Si(100)-(2×1) with one OH and one H on each dimer, all OH on the same side of the dimer row, etch step (*Si)2(*SiH)Si(OH) + HBr(g) → (*Si)2(*SiH)SiBr + H2O(g) (HBr replacing OH), 1.18 nm² cell / rev-vdW-DF2//r²SCAN+rVV10 (remark: not checked against measurements; the surface is metastable, as it has a lower form) / overall reaction energy, separated reactants to separated products: -0.30 eV / E(adsorbed products) − E(separated reactants): -0.63 eV / ΔE_des of the gaseous product: 0.34 eV
gas-phase protonolysis SnCl2 + (CH3)3CNH2 → Sn((CH3)3CNH)Cl + HCl / PBE0-D3(BJ)//ωB97X-D3(BJ) / reaction enthalpy ΔH_r (298 K): 74.2 kJ/mol
diamond(100)-(2×1), with one H on each dimer atom, after replacing 11.9 H per nm² by F, removal of one surface atom as CF4(g), 1.01 nm² cell / HSE06//r²SCAN+rVV10 (remark: not checked against measurements; an upper bound) / lowest-energy removal cost among the sites examined, any ligands taken off the surface: 7.06 eV
RuAl(110) (clean surface), Ru atom (bonded to 4 C, and to 2 Ru and 2 Al of the surface) of intact adsorbed (benzene)(1,3-cyclohexadiene)ruthenium, coverage 1.00 per nm² / r²SCAN+rVV10 (remark: partly dissociated, with a bond stretched by over 18%; at best metastable, as a reacted form is lower) / height relative to the topmost heavy atom of the surface before adsorption: 1.8 Å
a-InGaZnO4, reaction Ga-O + NH3 → Ga-NH2 + H-O of one molecule with one Ga-O bond, at one 1.85 Å bond picked for a low product, with the attacked Ga bonded to 5 O, and the leaving O to 1 Ga and 2 In at angles of 97° and 150° to the bond / rev-vdW-DF2 on r²SCAN+rVV10 geometries (remark: barely checked against measurements; a learned potential made the glass; other bonds change too; probably about 0.2 eV too low, to judge by coupled cluster on molecules; the search is unsure in glasses with a metal; the attacked bond doesn't fully break; includes a lasting rearrangement of the glass) / reaction barrier measured from the free molecule and the empty glass: 1.48 eV
CuPd (Pm-3m), cleavage on the (110) plane, cut between atomic planes 2.11 Å apart, with Cu and Pd outermost on both sides / PBEsol on rescaled r²SCAN geometries (remark: not checked against measurements) / relaxed work of separation W_sep in the 1×1 surface cell (both surfaces combined): 3.52 J/m² / rigid decohesion energy (sum over both surfaces, no relaxation): 3.52 J/m² / maximum traction under rigid separation (estimated at the r2SCAN peak-traction opening): 25.8 GPa
amorphous In-Ga-O with In:Ga = 1:2, In atom (bonded to 4 O and 1 H; to 5 O without the defect; 2.12 Å from the defect) at an O vacancy holding one H (charge +1; as H on metal; the missing O was bonded to 2 In and 2 Ga; nearest metals Ga at 1.9 Å, In at 2.1 Å, In at 2.3 Å, Ga at 2.5 Å and Ga at 3.7 Å) / LAK on r²SCAN geometries (remark: such values missed their lab check, which had only other elements; a learned potential made the glass; the structure isn't a minimum in HSE06) / quadrupole coupling constant C_Q of ¹¹⁵In: 277 MHz
entrance-channel complex of gas-phase protonolysis, AlH(CH3)2 + CH3CH(CH3)OH → AlH(CH3CH(CH3)O)(CH3) + CH4, singlet / r²SCAN-D4//ωB97X-D3(BJ) (remark: not checked against measurements) / ΔH(298 K) relative to separated reactants: -91.5 kJ/mol
AlN(0001), with three F for every four top Al atoms, surface F atom (bonded to Al, and to Ga of the adsorbate; 0.1 Å below the adsorbate-free surface's top heavy atom) beside intact adsorbed GaMe3, coverage 1.00 per nm² / r²SCAN ΔSCF on r²SCAN+rVV10 geometries (remark: its lab check passed, but had no case like this; the slab has an unscreened polarization field; the slab's own field lowers the top's lines by roughly 0.55 eV against the substrate's; at best metastable, as a reacted form is lower; a bond of the surface opens) / BE(F 1s) relative to E_vac of the surface prior to adsorption (single-line experimental calibration): 692.19 eV
tantalum nitride (TaN) (P-62m), Ta-site Hf (HfTa), the lowest of the inequivalent sites / optB86b-vdW on r²SCAN geometries (remark: not checked against measurements; may not be converged with the cell's size) / Hf impurity formation energy, referenced to bulk Hf and bulk Ta: -1.43 eV
bare monoclinic-phase HfO2 (001) substrate, surface Hf atom (bonded to 6 O, and to Cl of the adsorbate; 1.1 Å below the adsorbate-free surface's top heavy atom) beside reacted AlCl3 (split into AlCl2 (on Hf and O) and Cl (on Hf)), coverage 0.95 per nm² / r²SCAN ΔSCF on r²SCAN+rVV10 geometries (remark: its lab check passed, but had no case like this; the surface is metastable, as it has a lower form; its calibration, in a metal, may not carry over; other products may be lower; less sure for a transition metal in a compound) / BE(Hf 4f7/2) relative to E_vac of the surface prior to adsorption (single-line experimental calibration): 22.27 eV
Ru(0001)-(2×2) with 0.25 ML of O in hcp sites, Ru atom (bonded to H and 5 C, and to O and 3 Ru of the surface) of intact adsorbed (benzene)(1,3-cyclohexadiene)ruthenium, coverage 0.99 per nm² / PBEsol ΔSCF on r²SCAN+rVV10 geometries (remark: its lab check passed, but had no case like this; partly dissociated, with a bond stretched by over 18%; at best metastable, as a reacted form is lower; less sure for a transition metal in a compound) / Ru 3d5/2 core-level binding energy relative to E_F (calibrated against one experimental peak): 279.66 eV / Ru 3d5/2 binding energy shift relative to the substrate peak: -0.33 eV
AlAs (F-43m) with 6.25% of the Al atoms replaced by Ge (1.4×10²¹ cm⁻³), periodic array of neutral dopants, at the undoped r2SCAN lattice, no spin-orbit coupling / LAK on r²SCAN geometries (remark: not checked against measurements) / calculated average majority-spin Ge s-level energy in the gap above the valence-band edge: 1.85 eV / calculated onset of the majority-spin Ge s-derived gap state above the VBM: 1.58 eV / calculated maximum energy of the majority-spin Ge s-derived gap states above the VBM: 1.95 eV / occupation of the in-gap Ge s level in the majority-spin channel: 98 % / share on Ge of the majority-spin Ge s level in the gap: 30 %
m-zirconia, O-site C (CO), on the O site with 3 Zr neighbours at a mean 2.09 Å, net spin 0 μB at charge +6 and 1 μB at charge +5 / HSE06 (remark: it has rearranged away from the named sites; one charge is never the lowest (negative U); an unsure charge correction; such energies were too low in their lab check) / vertical transition energy for radiative electron capture, initial charge state +6: 0.79 eV / vertical photoionisation energy for electron release from charge state +5: 4.37 eV
reactant complex (RC) for PtF6 + CH3C(O)OH → Pt(CH3C(O)O)F5 + HF (protolysis, gas phase), triplet / r²SCAN-D4//ωB97X-D3(BJ) (remark: not checked against measurements; strong spin-orbit coupling is left out) / ΔH(298 K) relative to separated reactants: -79.8 kJ/mol
reaction Rh(cod)(Cp)* → Rh(cod)* + (Cp)* on Rh(211) precovered with 7.9 O per nm², 1.78 nm² cell, cod: 1,5-cyclooctadiene / RPBE//rev-vdW-DF2 (remark: the surface itself rearranges; the layer rearranges into a higher form than its reference, and a lower one may exist; an adsorbate's ring lies on the surface, and has nearly left its metal; the reactant is unbound in this method, so this means little; the top lies below the separated reactants or products) / energy barrier for the surface reaction from the adsorbed initial state: -0.42 eV